DFT results

compound, space group, functional, perceptual lightness L*, a* value, "CIELAB b* (+ yellow, − blue)", C* value in CIELAB color space
hexagonal CuGaIr, "P-6m2, No. 187", r²SCAN, 77, 0.00, 7, 7
tetragonal CuIr3Mg4, "I4/mmm, No. 139", r²SCAN, 83, 0.00, 6, 6
ScPtAu2, I4/mmm, r²SCAN, 78, -2, 3, 4
CaYPd4Sn2, P-6m2, r²SCAN, 72, 13, 17, 21